{"formula": "MgPtCuIn", "sg": "F-43m, #216", "xc": "SevenNet-0 (machine-learned potential)", "heat of formation [eV/atom]": -0.40}
{"formula": "Hf3ZrSe7Te", "sg": "P3m1", "case": "Br substituting for Se (site 5 of 7), 1 in 21", "xc": "HSE06+D3(BJ)", "electronic DOS in a window of about ±0.4 eV centered on the Fermi energy [states/eV per atom]": 0.204}
{"formula": "La3In3Ga", "sg": "P-1, #2", "case": "neutral indium-on-gallium antisite defect, pure-element reservoirs, 28-atom supercell", "xc": "r2SCAN+SOC", "remark": "doubtful: it includes the strain energy of another functional's geometry", "defect formation enthalpy ΔH_f [eV]": 0.13}
{"formula": "Ti2WMoTe8", "sg": "P-6m2, #187", "case": "neutral vacancy on the tellurium sublattice (site 1 of 4), supercell of 48 atoms", "xc": "HSEsol", "electronic DOS in a window of about ±0.4 eV centered on the Fermi energy [states/eV per atom]": 0.137}
{"formula": "V2NbGa2", "sg": "P4/mbm, #127", "xc": "HSE12s", "V/N [Å^3/atom]": 14.7}
{"formula": "Y2Pd4Sn", "sg": "R-3m", "case": "(10-11) surface, 3.9 Å film", "xc": "PET-OMat-S (machine-learned potential)", "surface energy per unit area [J m-2]": 1.25}
{"formula": "Na2Sc2TiSn3O12", "sg": "R3", "xc": "MACE-MPA-0 (machine-learned potential)", "VRH shear modulus G [GPa]": 70.59, "Hill-averaged Young's modulus [GPa]": 181.2, "stiffness matrix element C11 [GPa]": 246.9, "stiffness matrix element C12 [GPa]": 107.3, "stiffness matrix element C13 [GPa]": 84.12, "stiffness matrix element C33 [GPa]": 215.9}
{"formula": "HfNb4MoN6", "sg": "R3, #146", "xc": "DFT-PBEsol", "electronic DOS in a window of about ±0.4 eV centered on the Fermi energy [states/eV per atom]": 0.215}
{"formula": "Pb2Sn4S3Se3", "sg": "P-3m1, #164", "case": "(10-10) surface plane, 7.2 Å thin film", "xc": "BEEF-vdW", "E_vac − E_VBM [eV]": 5.05}
{"formula": "EuC2", "sg": "I4/mmm, #139", "case": "(100) surface plane, 3.8 Å thin film", "xc": "DFT-PBEsol", "average nearest-neighbour interatomic distance [Å]": 1.709, "height difference between the highest and lowest nuclei in the film [Å]": 2.164, "minimum interatomic distance [Å]": 1.271}
{"formula": "Rb3RhCl2F4", "sg": "C2/m", "xc": "DFT (LDA)", "theoretical E_g [eV]": 1.48}
{"formula": "Ti6InBi", "sg": "Amm2, #38", "case": "neutral vacancy on the titanium sublattice (site 2 of 4), supercell of 32 atoms", "xc": "HISS", "electronic DOS in a window of about ±0.4 eV centered on the Fermi energy [states/eV per atom]": 0.754}
{"formula": "Ti6In2O", "sg": "P-3m1, #164", "case": "(10-10) surface plane, 10.2 Å thin film", "xc": "PBEsol+DMFT", "largest paramagnetic-state d-shell local moment at long times [μB]": 0.507, "highest instantaneous on-site magnetic moment of the d electrons [μB]": 1.720, "m*/m_band": 1.454}
{"formula": "Hf2CSe MAX phase", "case": "(11-20) surface plane, 5.1 Å thin film", "xc": "rev-vdW-DF2", "remark": "doubtful: it includes the strain energy of another functional's geometry", "surface energy per unit area [J m-2]": 2.39}
{"formula": "MgPb2S2Se", "sg": "P-3m1, #164", "xc": "DFT-HSE06", "V/N [Å^3/atom]": 24.4}
{"formula": "Sc2GaAl2N5", "sg": "R3m, #160", "case": "mercury substituting for aluminum (site 2 of 2), site fraction 1/8", "xc": "DFT-HSE06", "theoretical largest spacing between adjacent energy levels near the Fermi level [eV]": 1.439, "theoretical E_LUMO − E_HOMO [eV]": 0.000, "total spin magnetic moment of the cell [μB]": 1, "highest spin moment of any atom [μB]": 0.119}
{"formula": "Sr2MgIr4Ge3", "sg": "P-4m2, #115", "case": "lithium substituting for magnesium, site fraction 1/4", "xc": "DFT-HSE06", "energy of substitution [eV]": 0.31}
{"formula": "Mo3RuCo2Si3", "sg": "P3m1, #156", "case": "gallium substituting for silicon (next to 3 Co, 3 Mo, 1 Ru and 3 Si), site fraction 1/12", "xc": "DFT-r2SCAN", "unit-cell parameter a [Å]": 3.953, "c-axis lattice parameter [Å]": 9.905, "average distance from the dopant site to its 10 nearest neighbors [Å]": 2.663, "per-atom volume change ΔV/V_0 [%]": 0.497}
{"formula": "TiNbCAs", "sg": "P-3m1, #164", "case": "neutral niobium-on-arsenic antisite defect, supercell of 32 atoms", "xc": "DFT-r2SCAN", "mean outward relaxation of the nearest neighbours around the defect [Å]": 0.084, "maximum host-atom displacement [Å]": 0.166}
{"formula": "beta-InSe", "case": "iron substituting for indium, site fraction 1/16", "xc": "MACE-MPA-0+D3(BJ) (machine-learned potential)", "energy of substitution [eV]": 1.71}
{"formula": "InAl5As6", "sg": "C2, #5", "case": "neutral arsenic self-interstitial, pure-element reservoirs, 48-atom supercell", "xc": "r2SCAN+D3(BJ)", "remark": "doubtful: it includes the strain energy of another functional's geometry", "defect formation enthalpy ΔH_f [eV]": 3.12}
{"formula": "stannite Cu2CdSiTe4", "case": "zirconium substituting for copper, site fraction 1/8", "xc": "DFT-r2SCAN", "remark": "doubtful: the moment doesn't fit the electron count, so bands are partly filled on this k-mesh", "total spin magnetic moment of the cell [μB]": 1.37, "highest spin moment of any atom [μB]": 0.787}
{"formula": "Au2AgZn4", "sg": "R-3m, #166", "case": "(0001) surface plane, 20.7 Å thin film", "xc": "r2SCAN+SOC", "electronic DOS in a window of about ±0.2 eV centered on the Fermi energy [states/eV per atom]": 0.267}
{"formula": "La4PoTe3", "sg": "Pm-3m, #221", "case": "neutral vacancy on the lanthanum sublattice (next to 2 Po and 4 Te), supercell of 32 atoms", "xc": "DFT-HSE06", "electronic DOS in a window of about ±0.4 eV centered on the Fermi energy [states/eV per atom]": 0.527}